Calculations on Pb2SnO3 (lead tin oxide) in No. 11 (-3.6% strain applied along the [100] axis) with rev-vdW-DF2 yield a hole effective mass (harmonic mean over directions) of 1.446 m0, an elastic strain energy of 2.230 meV/atom and an axial stress under uniaxial loading (tensile positive) of -0.794 GPa.
With rVV10, we obtain for GeSb2S4 in No. 160 (+1% strain applied along the [0001] axis) (remark: doubtful: the gap is so narrow that the bands may be inverted) a hole effective mass (harmonic mean over directions) of 0.423 m0.
Calculations on ZrSi4GeN8 in No. 82 with DFT-r2SCAN (remark: doubtful) yield a hole effective mass (harmonic mean over directions) of 2.044 m0.
With r2SCAN+rVV10, we obtain for Zn2InAlO5 (zinc indium aluminum oxide) in No. 194 a hole effective mass (harmonic mean over directions) of 1.298 m0.